compound	space group	system	method	volume [Å³ per atom]
Ba2MgCdGa6	C222, orthorhombic	-	HSE06	24
Rh5Sn	Cmmm, orthorhombic	-	PBEsol	14
Be2Cd2SeTe3	Amm2, orthorhombic	-	r²SCAN	27
Sc2ZrIn	P4/mmm, tetragonal	+2% biaxial strain in the (001) plane	HSE06	23
Fr2NbSeCl5	I4mm, tetragonal	-3% uniaxial strain along [001]	r²SCAN	33
InGa2N2As	P3m1	at 5 GPa	PBEsol	15
SrMoF6	I4/m, tetragonal	+1% uniaxial strain along [110]	r²SCAN	21
NbIrCo2	P4/mmm, tetragonal	+1.6% biaxial strain in the (110) plane	LDA	13
Al3P2As	I-4m2, tetragonal	+1.5% biaxial strain in the (001) plane	PBEsol	22
FeTaO4	I-4m2	-1.2% biaxial strain in the (001) plane	PBEsol	12
Cu2Ti	Cmcm, orthorhombic	-	HSE06	13
GeZr2C3	P3m1, trigonal	-	r2SCAN-L	15